Calculated properties

formula, space group, case, functional, remark, result
cubic Mn₂NbHf, Fm3̄m, "neutral point defect Va(Nb), supercell size: 32 atoms", r2SCAN meta-GGA, -, density of states within about 0.4 eV of the Fermi level 0.739 states/eV per atom; spin polarisation near the Fermi level -57.18 %; net spin moment of the cell 10.71 μB; largest spin moment on one atom 1.740 μB
diamond (carbon), -, "point defect Ga(C), 1-in-54 replacement", HSE06 hybrid DFT, doubtful: it includes the strain energy of another functional's geometry, substitution energy 9.30 eV
AgBiF4, P4/mmm, "(101) surface, 9.8 Å film", HSE06 hybrid DFT, -, ionization energy 7.73 eV
cubic AlAg, Fd3̄m, "point defect In(Al), 1-in-16 replacement", HSE06 hybrid DFT, -, density of states within about 0.4 eV of the Fermi level 0.308 states/eV per atom
trigonal Mg₂BaP₂O₈, P3̄, "(101̄1) slab, 4.0 Å slab", HSE06 hybrid DFT, -, calculated smallest direct gap 5.740 eV
trigonal Al₂AgAu₂Mg, P3̄m1, -, DFT-LDA, doubtful: it includes the strain energy of another functional's geometry, formation energy -0.44 eV/atom
trigonal Cu₂ScCaGe₂, P3̄m1, "(112̄0) slab, 4.2 Å slab", HSE03, -, calculated band gap 0.00 eV
rhombohedral Cu₃CaS₃, R3̄, "point defect Ba(Ca), 1-in-8 replacement", GGA-PBEsol, -, substitution energy 0.53 eV
rhombohedral AlIn₆P₇, R3m, "neutral point defect Va(P) (site 5 of 7), supercell size: 42 atoms", B3LYP, "doubtful: the run may have ended in a false, metastable or unconverged electronic or spin state", calculated widest gap near the Fermi level 0.476 eV; calculated gap between filled and empty levels 0.000 eV; net spin moment of the cell 0.500 μB; largest spin moment on one atom 0.094 μB
tetragonal Ir₂SrSi₂, I4/mmm, "(100) slab, 8.2 Å slab", HSE06 hybrid DFT, -, calculated band gap 0.00 eV
rhombohedral PtK₄P₂, R3̄m, -, HSE06 hybrid DFT, "doubtful: a missing or small moment may come from starting with too little spin, or none", density of states within about 0.4 eV of the Fermi level 0.586 states/eV per atom
Mg3Y3IrPt2, P-62m, "(10-10) surface, 12.6 Å film", r2SCAN meta-GGA, -, density of states within about 0.2 eV of the Fermi level 0.622 states/eV per atom
tetragonal Al₄Mn₄Si₃Ge, I4mm, -, GGA-PBEsol, -, density 4.851 g/cm³; mean distance to the nearest neighbour 2.441 Å; lattice constant a 5.382 Å; lattice constant c 11.46 Å; mean distance from Ge to its 9 nearest neighbours 2.571 Å; mean distance from Si to its 9 nearest neighbours 2.549 Å
hexagonal Rh₃Ti₅, P6₃/mcm, "point defect Zr(Ti) (8-fold site), 1-in-20 replacement", SCAN, -, density of states within about 0.4 eV of the Fermi level 1.048 states/eV per atom
Al3As2Sb, Pmn21, "(100) surface, 12.4 Å film", r2SCAN meta-GGA, -, ionization energy 5.43 eV
orthorhombic GaHg₂AgSe₂S₂, Fmm2, -, GGA-PBEsol, -, volume 24.8 Å³/atom